First-principles data

According to HSE06, Pt on Si's site in diamond cubic Si [Fd-3m] (charge +1, spin 1/2, about C3v symmetry, nucleus: Si with 4 Si at 2.35 to 2.37 Å, 7.79 Å from the atom with the most spin, mean of 3 alike) has a spin density integrated over the atom's Voronoi cell of 0.016 electrons, a net s-electron spin within the atom's projector augmented-wave sphere of 0.001 electrons, a p contribution to the site's PAW-sphere spin magnetisation of 0.006 electrons and a d-orbital spin population in the atom's PAW sphere of 0.001 electrons.